Simulation summary

Formula, Space group, System, Method, Remark, Surface energy per unit area [J/m2]
Y3MoO6, R-3, (11-23) surface, r²SCAN+U, may be polar, 1.45